Simulation summary

gas-phase oxidative addition MoCp2 + H2 → MoH2Cp2 by ωB97M-V on a saddle from the learned potential OrbMol-v2 (remark: not checked against measurements; DFT didn't confirm this saddle) → singlet transition-state energy without ZPE relative to the free reactants 34.2 kJ/mol
the gas-phase insertion HfF4 + SiCl2 → Hf(SiCl2F)F3 by ωB97M-V on a saddle from the learned potential OrbMol-v2 (remark: not checked against measurements; DFT didn't confirm this saddle) → electronic energy of the transition structure in step 2 of the 2-step singlet mechanism referenced to the isolated reactants -37.6 kJ/mol
the gas-phase abstraction RuOF4 + H → RuOF3 + HF by ωB97M-V on a saddle from the learned potential OrbMol-v2 (remark: not checked against measurements; DFT didn't confirm this saddle) → doublet transition-state energy without ZPE, relative to the free reactants 41.7 kJ/mol
gas-phase oxidative-addition pathway from RhCl3 + HI to RhHCl3I by ωB97M-V on a saddle from the learned potential OrbMol-v2 (remark: not checked against measurements; DFT didn't confirm this saddle; a ground state's spin is unsure) → transition-state electronic energy relative to the separated reactants (triplet path) 25.0 kJ/mol
gas-phase ligand exchange between TiCl4 and Zn(C2H5)2 to form Ti(C2H5)Cl3 and Zn(C2H5)Cl by ωB97M-V on a saddle from the learned potential OrbMol-v2 (remark: not checked against measurements; DFT didn't confirm this saddle) → singlet transition-state energy without ZPE relative to the free reactants -2.2 kJ/mol
gas-phase abstraction Ir(MeCp)(chd) + Cl → Ir(cyclo[C(CH2)CHCHCHCH])(chd) + HCl, chd: 1,3-cyclohexadiene by ωB97M-V on a saddle from the learned potential OrbMol-v2 (remark: not checked against measurements; DFT didn't confirm this saddle) → doublet transition-state energy without ZPE, relative to the free reactants -23.0 kJ/mol
gas-phase protolysis CoCp2 + HCl → CoCpCl + CpH by ωB97M-V on a saddle from the learned potential OrbMol-v2 (remark: not checked against measurements; DFT didn't confirm this saddle) → transition-state electronic energy relative to the separated reactants (quartet path) 40.4 kJ/mol
gas-phase oxidative addition Ir(EtCp) + H2 → IrH2(EtCp) by ωB97M-V on a saddle from the learned potential OrbMol-v2 (remark: not checked against measurements; DFT didn't confirm this saddle; strong spin-orbit coupling is left out) → transition-state electronic energy relative to the separated reactants (triplet path) -1.6 kJ/mol
gas-phase oxidative addition Cu(hfac) + H2 → CuH2(hfac), hfac: hexafluoroacetylacetonate by PW6B95-D3(BJ) on a saddle from the learned potential OrbMol-v2 (remark: not checked against measurements; DFT didn't confirm this saddle) → transition-state electronic energy relative to the separated reactants (triplet path, step 2 of 2) 297.4 kJ/mol
abstraction Al(CH3)2Cl(g) + SiH3(g) → Al(CH3)2(g) + SiH3Cl(g) by ωB97M-V on a saddle from the learned potential OrbMol-v2 (remark: not checked against measurements; DFT didn't confirm this saddle) → doublet transition-state energy without ZPE, relative to the free reactants 41.5 kJ/mol
gas-phase oxidative addition TaHCp2 + H2 → TaH3Cp2 by r²SCAN-D4 on a saddle from the learned potential OrbMol-v2 (remark: not checked against measurements; DFT didn't confirm this saddle; strong spin-orbit coupling is left out) → transition-state electronic energy relative to the separated reactants (triplet path) 252.5 kJ/mol
gas-phase oxidative-addition pathway from IrCl(CO)2 + Si2H6 to Ir(SiH3)2Cl(CO)2 by PW6B95-D3(BJ) on a saddle from the learned potential OrbMol-v2 (remark: not checked against measurements; DFT didn't confirm this saddle) → singlet transition-state energy without ZPE relative to the free reactants -78.8 kJ/mol
the gas-phase insertion Al(CH3)2Cl + SiF2 → Al(SiClF2)(CH3)2 by ωB97M-V on a saddle from the learned potential OrbMol-v2 (remark: not checked against measurements; DFT didn't confirm this saddle) → electronic energy of the transition structure in step 2 of the 2-step singlet mechanism referenced to the isolated reactants -49.0 kJ/mol
the gas-phase oxidative addition IrCp(CO) + Si2H6 → Ir(SiH3)2Cp(CO) by PW6B95-D3(BJ) on a saddle from the learned potential OrbMol-v2 (remark: not checked against measurements; DFT didn't confirm this saddle; strong spin-orbit coupling is left out) → transition-state electronic energy relative to the separated reactants (triplet path) -23.1 kJ/mol
gas-phase oxygen transfer Ru(C2H5)Cp(CO) + N2O → RuO(C2H5)Cp(CO) + N2 by ωB97M-V on a saddle from the learned potential OrbMol-v2 (remark: not checked against measurements; DFT didn't confirm this saddle) → transition-state electronic energy relative to the separated reactants (triplet path, step 2 of 2) 98.7 kJ/mol
abstraction PtF6(g) + SiH3(g) → PtF5(g) + SiH3F(g) by r²SCAN-D4 on a saddle from the learned potential OrbMol-v2 (remark: not checked against measurements; DFT didn't confirm this saddle; strong spin-orbit coupling is left out) → doublet transition-state energy without ZPE, relative to the free reactants -388.0 kJ/mol
gas-phase conversion of RhCl3 to Rh(SiH3)Cl2 via silylation by SiH4 with release of HCl by ωB97M-V on a saddle from the learned potential OrbMol-v2 (remark: not checked against measurements; DFT didn't confirm this saddle; a ground state's spin is unsure) → electronic energy of the transition structure in step 1 of the 2-step singlet mechanism referenced to the isolated reactants -66.8 kJ/mol, electronic energy of the transition structure in step 2 of the 2-step singlet mechanism referenced to the isolated reactants -87.9 kJ/mol
the gas-phase insertion ScCl3 + SiF2 → Sc(SiClF2)Cl2 by PW6B95-D3(BJ) on a saddle from the learned potential OrbMol-v2 (remark: not checked against measurements; DFT didn't confirm this saddle) → electronic energy of the transition structure in step 2 of the 2-step singlet mechanism referenced to the isolated reactants -95.1 kJ/mol
gas-phase oxidative-addition pathway from RhCl(PF3) + N2H4 to Rh(NH2)2Cl(PF3) by ωB97M-V on a saddle from the learned potential OrbMol-v2 (remark: not checked against measurements; DFT didn't confirm this saddle) → electronic energy of the transition structure in step 2 of the 2-step singlet mechanism referenced to the isolated reactants -0.3 kJ/mol
gas-phase reaction between Al(CH3)3 and atomic Cl yielding Al(CH2)(CH3)2 and HCl by abstraction by PBE0-D3(BJ) on a saddle from the learned potential OrbMol-v2 (remark: not checked against measurements; DFT didn't confirm this saddle) → doublet transition-state energy without ZPE, relative to the free reactants -47.6 kJ/mol
gas-phase oxidative addition Ru(Me-amd)2(CO) + H2 → RuH2(Me-amd)2(CO), Me-amd: N,N'-dimethylacetamidinate by ωB97M-V on a saddle from the learned potential OrbMol-v2 (remark: not checked against measurements; DFT didn't confirm this saddle) → electronic energy of the transition structure in step 2 of the 2-step singlet mechanism referenced to the isolated reactants 64.6 kJ/mol
gas-phase ligand exchange between RhCl(CO)2 and Si2H6 to form RhH(CO)2 and SiH3SiH2Cl by PBE0-D3(BJ) on a saddle from the learned potential OrbMol-v2 (remark: not checked against measurements; DFT didn't confirm this saddle) → electronic energy of the transition structure in step 1 of the 2-step singlet mechanism referenced to the isolated reactants -78.8 kJ/mol
the gas-phase insertion AlF3 + SiCl2 → Al(SiCl2F)F2 by PW6B95-D3(BJ) on a saddle from the learned potential OrbMol-v2 (remark: not checked against measurements; DFT didn't confirm this saddle) → electronic energy of the transition structure in step 2 of the 2-step singlet mechanism referenced to the isolated reactants -67.6 kJ/mol
gas-phase oxidative-addition pathway from CoCl2 + NH3 to CoH(NH2)Cl2 by ωB97M-V on a saddle from the learned potential OrbMol-v2 (remark: not checked against measurements; DFT didn't confirm this saddle) → doublet transition-state energy without ZPE, relative to the free reactants 249.2 kJ/mol